Computed values

formula, space group, case, method, remark, result
IrNbS, Pmn2₁, -, DFT (PBE), -, m_h* (harmonic average over directions) 0.435 m_0
Li₄AsH, I4₁/a, under uniaxial strain of -0.75% in the [001] direction, DFT (PBEsol), -, m_h* (harmonic average over directions) 0.945 m_0; strain energy E_s 0.155 meV per atom; σ_uniaxial (tensile > 0) -0.453 GPa
Ga₂AlPAs₂, I4̄m2, ε_biax = -2.4% in the (100) plane, r2SCAN+D3(BJ), -, m_h* (harmonic average over directions) 0.231 m_0; strain energy E_s 14.35 meV per atom; ⟨σ_∥⟩ (tension positive) -4.432 GPa
MgLaYO₄, I4mm, pressurized to 2 GPa, DFT (PBEsol), doubtful, m_h* (harmonic average over directions) 1.655 m_0